{"formula": "Cl adatom layer on NiAl(110) terminated by both Al and Ni atoms", "case": "lateral cell area: 0.94 nm²", "xc": "rev-vdW-DF2", "work function (9.6 per nm²) [eV]": 5.58, "mean Bader charge per adsorbate (9.6 per nm²) [e]": -0.70, "work function (10.7 per nm²) [eV]": 5.34, "mean Bader charge per adsorbate (10.7 per nm²) [e]": -0.70, "work function (12.8 per nm²) [eV]": 5.83, "mean Bader charge per adsorbate (12.8 per nm²) [e]": -0.67}
{"formula": "atomic tungsten adsorbed as a layer on Si-terminated tetragonal WSi₂(112)", "case": "lateral cell area: 1.24 nm²", "xc": "rev-vdW-DF2", "remark": "at best metastable in rev-vdW-DF2", "work function (18.5 per nm²) [eV]": 4.53, "mean Bader charge per adsorbate (18.5 per nm²) [e]": 0.03}
{"formula": "bare Ag(111) following chlorine adsorption, 1.2 × 10¹⁴ cm⁻² Cl added", "case": "A = 0.86 nm² per surface cell", "xc": "RPBE//r²SCAN+rVV10", "remark": "r2SCAN+rVV10 missed its lab check on level shifts", "work function [eV]": 4.64, "change in work function from the unmodified surface [eV]": 0.38}
{"formula": "OH adlayer on the Al-terminated θ-CuAl₂(001) surface", "case": "lateral cell area: 1.46 nm²", "xc": "rev-vdW-DF2", "remark": "the surface itself rearranges", "work function (10.9 per nm²) [eV]": 2.91}
{"formula": "an adlayer of Cp on Al/Ir-terminated IrAl(110)", "case": "1.79 nm² cell", "xc": "rev-vdW-DF2", "remark": "lies above a mixture of thinner and denser layers in rev-vdW-DF2", "work function (3.4 per nm²) [eV]": 3.78, "mean Bader charge per adsorbate (3.4 per nm²) [e]": -0.78}
{"formula": "Pt (platinum)", "sg": "Fm3̄m", "case": "free-standing 1.25 nm diameter [111] nanowire, 55 atoms per unit cell", "xc": "r²SCAN on rescaled PBEsol geometries", "remark": "this method missed its lab check on elements' work functions", "work function [eV]": 5.44}
{"formula": "NO-covered Si-terminated tetragonal MoSi₂(112)", "case": "lateral cell area: 1.24 nm²", "xc": "rev-vdW-DF2", "remark": "the surface itself rearranges", "work function (3.2 per nm²) [eV]": 5.57, "mean Bader charge per adsorbate (3.2 per nm²) [e]": -2.16, "work function (4.8 per nm²) [eV]": 5.91, "mean Bader charge per adsorbate (4.8 per nm²) [e]": -2.21, "work function (9.7 per nm²) [eV]": 5.95, "mean Bader charge per adsorbate (9.7 per nm²) [e]": -2.19}
{"formula": "Cu (copper)", "sg": "Fm3̄m", "case": "free-standing 0.76 nm thick (110) film, 6 atomic layers thick, top surface covered by an ordered oxygen overlayer at 5.5 atoms nm⁻²", "xc": "RPBE on rescaled r²SCAN geometries", "remark": "this method missed its lab check on elements' work functions", "work function (mean of the top and bottom faces) [eV]": 4.82}